Compound & System & Method & Remark & ²⁹Si isotropic hyperfine coupling constant [MHz] & A_dip(²⁹Si) (A∥ = A_iso + 2A_dip) [MHz] \\
\hline
4H-silicon carbide & pair made of antisite silicon on the carbon sublattice and antisite carbon on the silicon sublattice (Si_C–C_Si), 4H polytype, charge +1, spin 1/2, on the hexagonal site of C and the quasi-cubic site of Si, about Cs symmetry, nucleus: Si with 4 C at 1.88 to 1.90 Å, 4.84 Å from the atom with the most spin, mean of 2 alike & DD-PBE0 on HSE06 geometries & rough, as it's sensitive to the k-mesh; the isotropic part lacks core polarization & 6.86 & -4.31 \\